Simulation summary

- ZnInGaO4 (space group R3m), La on Zn's site, ordered model, charge +1, no free-carrier scattering, 1e20 defects/cm³: HSE06 (partly with r2SCAN force constants) + T-matrix and Boltzmann transport (remark: the same calculation in r2SCAN missed its lab check on dopants that give free carriers; the defect's scattering is probably a little low; the real, disordered material conducts heat much less well) lattice thermal conductivity along the c axis at 300 K 10.6 W/m-K
- rutile SnO2 (space group P4_2/mnm), substitutional Cu on the Sn site, defect conc. 1E20/cm3, q = -1, 2 unpaired e⁻, excl. free-carrier scattering: r2SCAN + T-matrix and Boltzmann transport (remark: this method missed its lab check on dopants that give free carriers; the defect's scattering is probably a little low; leaves out scattering by the defect's spin or reorientation) κ_lat perpendicular to c at 300 K 35.4 W/m-K, lattice thermal conductivity along the c axis at 300 K 50.2 W/m-K
- α-Ga2O3, substitutional N on the O site, q = +5, N relaxed into a vacancy–N_i-like complex, phonon–electron scattering omitted, n_def = 1 × 10^20 cm^-3, directional avg.: HSE06 (partly with r2SCAN force constants) + T-matrix and Boltzmann transport (remark: the same calculation in r2SCAN missed its lab check on dopants that give free carriers) phonon thermal conductivity at 300 K with the defect's mass mismatch but unchanged force constants 14.7 W/m-K
- 4H-SiC (space group P63mc), Cr on C's site, 4H polytype, quasi-cubic (k) C site, neutral, 2 unpaired electrons, Cr relaxed off the site, like an interstitial beside a vacancy, 1e20 defects/cm³, averaged over directions: PBEsol (partly with r2SCAN force constants) + T-matrix and Boltzmann transport (remark: the same calculation in r2SCAN missed its lab check; leaves out scattering by the defect's spin or reorientation; from a small supercell, whose images affect the defect strongly) κ_L (300 K, boundary MFP 20 nm) 20.9 W/m-K, κ_L (300 K, boundary MFP 100 nm) 38.6 W/m-K, κ_L (300 K, boundary MFP 1000 nm) 65.8 W/m-K